First-principles data

Crystal & System & Method & Remark & Segregation energy E_seg, referenced to the lowest-energy site in bulk Ru (negative means segregation is favorable) [eV] \\
\hline
interstitially dissolved oxygen at the asymmetric 22° boundary between (10 -9 -1 7) and (5 -11 6 7) facing planes in hcp ruthenium & position 26 in the MLIP stability order of 136 sites (most stable = 1), coverage of 0.84 solute atoms per nm² & RPBE & not checked against measurements; the solute changed the boundary's structure & -1.91 \\